DFT results

Task: estimate the rVV10 result for a sheet of SbNbSe4 (space group P2/m) (2 layers).
Answer: workfunction 5.35 eV

Task: estimate the DFT-r2SCAN result for the (100) surface of BaIn2SiGe (space group I4mm) (4.6 Å film).
Answer: workfunction 3.67 eV

Task: estimate the DFT-r2SCAN result for the ordered Hf$_{0.5}$Zr$_{0.5}$TiN (100) surface (space group Cmmm) (7.0 Å film).
Answer: workfunction 3.61 eV

Q: What does DFT-PBEsol give for the W$_2$FeB$_2$ (100) surface (space group Immm) (11.1 Å film) (remark: doubtful)?
A: The workfunction is 4.74 eV.

As measured, Cd (P63/mmc) has a work function of 4.04 eV (mean of literature values).
Q: What does DFT-PBEsol give for the hcp cadmium metal (10$\bar{1}$0) surface (space group P6$_3$/mmc) (7.6 Å film)?
A: The workfunction is 4.23 eV.

Q: What does optB86b-vdW give for the alpha-LiBi (110) surface (11.8 Å film)?
A: The workfunction is 4.13 eV.

Task: estimate the DFT-r2SCAN result for a 2D sheet of NbW$_2$S$_6$ (space group Cm) (1 layer).
Answer: workfunction 5.94 eV

Q: What does DFT-PBE give for the L12 Ni$_3$Mn (111) surface (4.0 Å film)?
A: The workfunction is 4.75 eV.

Task: estimate the rev-vdW-DF2 result for a 2D sheet of ordered Sn$_{0.5}$Ge$_{0.5}$Bi$_2$Te$_4$ (space group Cm) (2 layers) (remark: doubtful).
Answer: workfunction 5.34 eV

Q: What does DFT-r2SCAN give for the (100) surface of LaRhGe3 (space group I4mm) (8.8 Å film)?
A: The workfunction is 4.11 eV.

Experiment gives Zr (P63/mmc) a work function of 3.93 eV (mean of literature values).
Q: What does DFT (LDA) give for the hcp zirconium (11$\bar{2}$0) surface (6.4 Å film) (remark: doubtful: the cells may differ in a second way, such as a distortion that only some of them made, so their differences needn't come from the stated change)?
A: The workfunction is 3.54 eV.

Q: What does DFT (LDA) give for the TiIrO$_4$ (010) surface (space group Cmmm) (12.9 Å film)?
A: The workfunction is 6.15 eV.

Task: estimate the DFT-r2SCAN result for the B1 thorium monoantimonide (001) surface (15.7 Å film).
Answer: workfunction 3.42 eV

Task: estimate the DFT-r2SCAN result for a film with its surfaces parallel to the (100) planes of ordered Zr$_{0.5}$Ti$_{0.5}$Si (about 10 Å thick (on the ordered crystal's own axes), with Hf for the outermost Zr).
Answer: workfunction 3.72 eV

Task: estimate the DFT-r2SCAN result for a Sb-for-Se substitution (next to 2 Pt and 1 Zr) in a sheet of ZrPt$_2$Se$_3$Te$_3$ (11.1% Sb) (remark: doubtful).
Answer: workfunction 4.83 eV

Q: What does DFT-PBE give for the Ru$_3$Ga (0001) surface (space group P6$_3$/mmc) (4.3 Å film)?
A: The workfunction is 4.79 eV.

Q: What does r²SCAN+D3(BJ) give for a sheet of ZrTiSe4 (space group P2/m) (1 layer)?
A: The workfunction is 5.44 eV.

Q: What does DFT-PBEsol give for the (100) surface of PtPdGeSi (space group Pmn21) (7.2 Å film)?
A: The workfunction is 4.75 eV.

Task: estimate the DFT-PBE result for the Mo$_3$TlTe$_3$ (10$\bar{1}$0) surface (space group P6$_3$/m) (8.4 Å film).
Answer: workfunction 3.61 eV

Q: What does DFT-r2SCAN give for a film with its surfaces parallel to the (111) planes of PtFe$_3$ (about 8 Å thick, with Ni for the outermost Pt)?
A: The workfunction is 4.84 eV.

Q: What does DFT-PBE give for the (001) surface of RuPtGeSi (space group P21) (4.9 Å film)?
A: The workfunction is 4.49 eV.

Q: What does DFT-PBEsol give for the (100) surface of Ti3Ta2NbC6 (space group C2/m) (9.3 Å film)?
A: The workfunction is 4.07 eV.

Q: What does rev-vdW-DF2 give for the (001) surface of IrGe (space group Pnma) (6.3 Å film)?
A: The workfunction is 4.96 eV.

Task: estimate the DFT-HSE06 result for the (110) facet of tantalum arsenide (TaAs) (space group I4$_1$md) (3.6 Å film) (remark: doubtful).
Answer: workfunction 4.37 eV

Task: estimate the DFT-PBEsol result for the Zr$_2$TiN$_3$ (10$\bar{1}$0) surface (space group P$\bar{3}$m1) (8.2 Å film).
Answer: workfunction 3.68 eV

Experimentally, the (111) surface of Ni (Fm-3m) has a work function of 5.22 eV (fcc, single crystal, (111) face, thermionic emission).
Task: estimate the DFT-PBEsol result for the (111) surface of Ni (space group Fm-3m) (18.0 Å film).
Answer: workfunction 5.21 eV

Q: What does RPBE give for the Li$_7$Sn$_2$ (110) surface (space group Cmmm) (11.9 Å film)?
A: The workfunction is 3.65 eV.

Task: estimate the DFT (LDA) result for the ordered PtGe$_{0.5}$Si$_{0.5}$ (001) surface (space group P2$_1$/c) (11.0 Å film).
Answer: workfunction 5.14 eV

Task: estimate the DFT-PBE result for the LiAuSn (11$\bar{2}$0) surface (space group P6$_3$/mmc) (4.7 Å film).
Answer: workfunction 4.08 eV

Q: What does DFT-PBE give for the (010) surface of ZrTiNbN3 (space group Imm2) (4.4 Å film)?
A: The workfunction is 2.73 eV.

Task: estimate the DFT (LDA) result for the PdNiSeTe (11$\bar{2}$0) surface (space group P3m1) (4.0 Å film).
Answer: workfunction 4.77 eV

Q: What does DFT-PBE give for the (010) surface of ReCoP (space group Pnma) (5.7 Å film)?
A: The workfunction is 5.08 eV.